alpha-Al2O3, lanthanum atom occupying an aluminum lattice site next to an oxygen vacancy defect (La(Al)–v(O)), charge -1, spin 1/2, about C1 symmetry, nucleus: Al with 5 O at 1.85 to 2.08 Å, 2.85 Å from the atom with the most spin / HSE06 (remark: the isotropic part lacks core polarization) / isotropic component of the aluminum-27 hyperfine interaction: 231 MHz / b(²⁷Al) = (A∥ − A_iso)/2: 9.31 MHz
wurtzite AlN [#186], germanium atom occupying an aluminum lattice site next to an oxygen atom occupying a nitrogen lattice site (Ge(Al)–O(N)), charge -1, spin 1/2, about C1 symmetry, nucleus: Al with 4 N at 1.87 to 1.90 Å, 5.04 Å from the atom with the most spin / PBEsol on HSE06 geometries (remark: this charge is never the stable one; the isotropic part lacks core polarization) / isotropic component of the aluminum-27 hyperfine interaction: 18.1 MHz / b(²⁷Al) = (A∥ − A_iso)/2: 1.03 MHz